Calculated properties

r²SCAN+rVV10 predicts that NbFeTe$_{3}$ (P2$_{1}$/m) (evaluated at temperature T = 600 K) has a frequency below which heat is carried in 100 nm grains (50%) of 46 cm-1 and a frequency below which heat is carried in 100 nm grains (90%) of 84 cm-1.
r²SCAN predicts that RuPdF$_{6}$ (R$\bar{3}$) has an energy above hull of 0.0 meV/atom, a cohesive energy of 3.74 eV/atom and a density of 5.09 g/cm³.
HSE06 + spin-orbit coupling predicts that holes in BiLaO$_{4}$ (I4$_{1}$/a) has a Seebeck coefficient at 300 K (doping 1e+18 per cm³) of 779 μV/K, a Seebeck coefficient at 300 K (doping 1e+19 per cm³) of 581 μV/K, a Seebeck coefficient at 300 K (doping 1e+20 per cm³) of 382 μV/K and a Seebeck coefficient at 300 K (doping 1e+21 per cm³) of 182 μV/K.
r²SCAN gives TaCr$_{3}$Ag$_{2}$S$_{8}$ (R$\bar{3}$m) a calculated band gap of 0.3 eV.
r²SCAN+U gives PdCr2O6 (Pnnm) (at 300 K) a frequency below which heat is carried in 100 nm grains (50%) of 128 cm-1 and a frequency below which heat is carried in 100 nm grains (90%) of 278 cm-1.
HSE06 + spin-orbit coupling predicts that holes in AlAuS$_{2}$ (P6$_{3}$/mmc) has a highest power factor over relaxation time (300 K) of 22 ×10¹⁰ W/(m K² s), a highest power factor over relaxation time (600 K) of 78 ×10¹⁰ W/(m K² s) and a highest power factor over relaxation time (900 K) of 120 ×10¹⁰ W/(m K² s).
r²SCAN and r²SCAN+rVV10 predicts that LaCaAsTe (R3m) has an electronic permittivity of 8.61, an ionic permittivity of 8.81, a refractive index of 2.93, a birefringence of 0.125, a reflectance below the gap of 0.242 and an electronic polarisability of 21.1 Å³ per formula unit.
r²SCAN + spin-orbit coupling predicts that negative charge carriers (e⁻) in Cu$_{2}$CaO$_{4}$ (Pmna) (remark: The undoped crystal's own electrons and holes change the coefficient by 10 μV/K or more up to 10¹⁸ per cm³ at 900 K, and the second set's often at heavier doping and lower temperature too. Those values hang on the gap, and on giving electrons and holes the same relaxation time. r2SCAN usually makes a gap too narrow. HSE06 gives these bands a gap of 2.52 eV) has a highest power factor over relaxation time (300 K) of 25 ×10¹⁰ W/(m K² s), a highest power factor over relaxation time (600 K) of 48 ×10¹⁰ W/(m K² s) and a highest power factor over relaxation time (900 K) of 58 ×10¹⁰ W/(m K² s).